Computed values

## HfCp2Cl2 adsorbed on hydroxylated anatase TiO2(001), with 4.7 terminal OH per nm², molecular adsorption, coverage 0.78 nm⁻²
rev-vdW-DF2//r2SCAN+rVV10 results
remark: not checked against measurements; the real surface's reconstruction is left out
adsorption energy (negative if bound): -0.84 eV

## SiH3(NMe2) adsorbed on bare AlN(10-10), molecular adsorption, coverage 1.08 nm⁻²
HSE06-D3//r2SCAN+rVV10 results
remark: not checked against measurements; at best metastable, as a reacted form is lower in r2SCAN+rVV10
adsorption energy (negative if bound): -2.36 eV

## SiCl₂ on unpassivated, bare Mo(110), molecular adsorption, coverage 0.89 nm⁻²
vdW-DF2 results
remark: the same calculation in r2SCAN+rVV10 missed its lab check; at best metastable, as a reacted form is lower in r2SCAN+rVV10
adsorption energy (negative if bound): -2.07 eV

## Sb(OEt)3 adsorbed on α-cristobalite SiO2(101) with 4.9 single silanols per nm², coverage 0.61 per nm², intact
r2SCAN+rVV10 results
remark: this method missed its lab check
adsorption energy (negative if bound): -1.30 eV